{"formula": "SrO2", "case": "(100) thin film, about 10 Å thick, with S for the outermost O", "xc": "optB86b-vdW", "EA [eV]": 3.50}
{"formula": "(100) ordered In0.8Al0.2Sb surface", "sg": "No. 119", "case": "9.1 Å film", "xc": "r²SCAN", "EA [eV]": 3.82}
{"formula": "GdSeO3Cl", "sg": "Pnma", "case": "(010) surface, 3.5 Å film", "xc": "PBEsol+SOC", "EA [eV]": 4.46}
{"formula": "(010) SrCuBiS3 surface", "sg": "No. 11", "case": "5.9 Å film", "xc": "HSE", "EA [eV]": 3.45}